Al1 Hg1 O6 Sc1 Si1 [C2] was studied in r²SCAN, where its density ρ equals 5.45 g cm⁻³ and its E_coh equals 5.74 eV/atom.
Within r2SCAN+rVV10, C6H8O2N2S [P-1] is found to have a density ρ of 1.59 g cm⁻³, a formation energy with respect to competing phases of 165 meV atom⁻¹ and an E_coh of 4.69 eV/atom.
Within r2SCAN+rVV10, coesite (SiO2) [C2/c] is found to have a density ρ of 2.94 g cm⁻³, a formation energy with respect to competing phases of 5 meV atom⁻¹ and an E_coh of 6.55 eV/atom. Measurements on it find a density of 2.52 g/cm³ (moganite) and a cohesive energy of 6.3685 eV per atom (coesite, 0 K).
Within r²SCAN, Al1 Ga2 Ti3 [P4/mmm] is found to have a density ρ of 5.48 g cm⁻³, a formation energy with respect to competing phases of 7 meV atom⁻¹, an E_coh of 4.39 eV/atom and a Fermi-level density of states of 0.66 per eV per atom.
Within r2SCAN+U, Ti16V7SiO40 [P-1] is found to have a density ρ of 4.39 g cm⁻³ and a formation energy with respect to competing phases of 34 meV atom⁻¹.
Within r²SCAN, Cs3Na2Ti8O18 [Cm] is found to have a density ρ of 4.06 g cm⁻³, a formation energy with respect to competing phases of 39 meV atom⁻¹, an E_coh of 5.98 eV/atom and a Fermi-level density of states of 0.20 per eV per atom.
Within r2SCAN+U, silver orthovanadate [P-43n] is found to have a density ρ of 6.41 g cm⁻³ and a formation energy with respect to competing phases of 32 meV atom⁻¹.
F5 Na2 Y1 [Cmcm] was studied in r²SCAN, where its density ρ equals 3.61 g cm⁻³, its formation energy with respect to competing phases equals 95 meV atom⁻¹ and its E_coh equals 4.98 eV/atom.
Within r²SCAN, Ge1 Hf3 Si5 [Cmcm] is found to have a density ρ of 8.39 g cm⁻³ and a Fermi-level density of states of 0.23 per eV per atom.
Within r2SCAN+rVV10, Al2 Se2 Te2 Zn1 [C2] is found to have a density ρ of 4.65 g cm⁻³, a formation energy with respect to competing phases of 21 meV atom⁻¹ and an E_coh of 3.54 eV/atom.
Li1 P15 Si9 W4 [P-3m1] was studied in r2SCAN+rVV10, where its density ρ equals 4.48 g cm⁻³, its formation energy with respect to competing phases equals 37 meV atom⁻¹ and its E_coh equals 4.83 eV/atom.
Within r2SCAN+rVV10, Sb2O3 [P21/c] (no spin) is found to have a density ρ of 5.59 g cm⁻³ and an E_coh of 4.22 eV/atom. When Sb2O3 (phase not stated) is measured, the cohesive energy is 4.14 eV per atom (heats of formation). When Sb2O3 (valentinite, Pccn) is measured, the density is 5.8292 g/cm³ (298 K, X-ray diffraction).
Ba7 Nb4 O24 Rb1 Sc4 [Cm] was studied in r²SCAN, where its density ρ equals 5.86 g cm⁻³, its formation energy with respect to competing phases equals 34 meV atom⁻¹ and its E_coh equals 6.41 eV/atom.
Within r²SCAN, Pd3 Tl1 [Pm-3m] is found to have a density ρ of 13.12 g cm⁻³, an E_coh of 3.81 eV/atom and a Fermi-level density of states of 0.857 per eV per atom.
Within PBEsol, lutetium orthoaluminate perovskite is found to have a density ρ of 8.39 g cm⁻³ and a formation energy with respect to competing phases of -9 meV atom⁻¹. Experiment gives it a density of 8.34 g/cm³ (perovskite, single crystal).
Within r²SCAN, Cu1 Ge3 K1 Na2 Si1 [Pmn21] is found to have a density ρ of 3.38 g cm⁻³, a formation energy with respect to competing phases of 25 meV atom⁻¹ and an E_coh of 3.07 eV/atom.
Ag1 Bi2 Te4 [R-3m] was studied in r2SCAN+rVV10, where its density ρ equals 7.88 g cm⁻³, its formation energy with respect to competing phases equals 41 meV atom⁻¹, its E_coh equals 2.76 eV/atom and its Fermi-level density of states equals 0.72 per eV per atom.
Hf9 N22 Zr12 [P-3m1] was studied in r²SCAN, where its density ρ equals 9.60 g cm⁻³, its formation energy with respect to competing phases equals 48 meV atom⁻¹, its E_coh equals 7.27 eV/atom and its Fermi-level density of states equals 0.14 per eV per atom.
Ca2PbTiSi2O10 [P-1] was studied in r²SCAN, where its density ρ equals 4.68 g cm⁻³, its formation energy with respect to competing phases equals 18 meV atom⁻¹ and its E_coh equals 5.94 eV/atom.
Within r2SCAN+U+rVV10, Ni12 O13 [C2/m] is found to have a density ρ of 6.57 g cm⁻³, a formation energy with respect to competing phases of 69 meV atom⁻¹ and a Fermi-level density of states of 0.20 per eV per atom.
nickel monosilicide [Immm] was studied in r²SCAN, where its density ρ equals 5.76 g cm⁻³, its E_coh equals 5.08 eV/atom and its Fermi-level density of states equals 0.363 per eV per atom. As measured, NiSi (Pnma) has a density of 5.927 g/cm³ (X-ray).
Within r²SCAN, Cl8 O4 U2 Zr1 [P-1] is found to have a density ρ of 3.89 g cm⁻³, a formation energy with respect to competing phases of 53 meV atom⁻¹ and an E_coh of 4.96 eV/atom.
Within r²SCAN, Sr2NiRuO6 [P4/mbm] is found to have a density ρ of 6.16 g cm⁻³, a formation energy with respect to competing phases of 54 meV atom⁻¹, an E_coh of 5.16 eV/atom and a Fermi-level density of states of 0.20 per eV per atom.
Within r²SCAN, Se1 Si1 Ti1 [P4/nmm] is found to have a density ρ of 5.00 g cm⁻³, a formation energy with respect to competing phases of -1 meV atom⁻¹, an E_coh of 4.89 eV/atom and a Fermi-level density of states of 0.19 per eV per atom.
Fe1 Se16 V1 W6 [Amm2] was studied in r²SCAN, where its density ρ equals 7.89 g cm⁻³, its formation energy with respect to competing phases equals 42 meV atom⁻¹, its E_coh equals 4.63 eV/atom and its Fermi-level density of states equals 0.05 per eV per atom.
Al5 As3 S3 [Pna21] was studied in r2SCAN+rVV10, where its density ρ equals 3.04 g cm⁻³, its formation energy with respect to competing phases equals 32 meV atom⁻¹ and its E_coh equals 4.25 eV/atom.
Within r²SCAN, Ge1 Ir2 Si1 Ta2 [P-4m2] is found to have a density ρ of 13.36 g cm⁻³, a formation energy with respect to competing phases of 20 meV atom⁻¹ and an E_coh of 7.19 eV/atom.
Within r²SCAN, K1 Mn1 O8 W2 [P-1] is found to have a density ρ of 6.33 g cm⁻³ and a formation energy with respect to competing phases of 31 meV atom⁻¹.
Within r²SCAN, Al2 Rh1 [Fm-3m] is found to have a density ρ of 5.26 g cm⁻³, a formation energy with respect to competing phases of 161 meV atom⁻¹, an E_coh of 4.93 eV/atom and a Fermi-level density of states of 0.47 per eV per atom.
Au1 Nb2 S4 [R-3m] was studied in r2SCAN+rVV10, where its density ρ equals 6.42 g cm⁻³, its formation energy with respect to competing phases equals -4 meV atom⁻¹, its E_coh equals 5.32 eV/atom and its Fermi-level density of states equals 0.46 per eV per atom.
MoNiP2 [P63/mmc] was studied in r²SCAN, where its density ρ equals 6.72 g cm⁻³, its E_coh equals 4.89 eV/atom and its Fermi-level density of states equals 0.257 per eV per atom.
Au11 Cu1 [Cmcm] was studied in r²SCAN, where its density ρ equals 17.85 g cm⁻³, its E_coh equals 3.44 eV/atom and its Fermi-level density of states equals 0.266 per eV per atom.